First-principles data

| formula | case | method | remark | standard ΔG at 25 °C [kJ mol⁻¹] |
|---|---|---|---|---|
| aqueous conversion of [Bi(NH3)2(OH)(H2O)3]²⁺ (roughly octahedral, singlet) to [Bi(NH3)2(OH)(H2O)2]²⁺ (square pyramidal, singlet) | water gained or lost referenced to the liquid | ωB97M-V/SMD//B3LYP-D4 with no outer waters | not checked against measurements | -2.3 |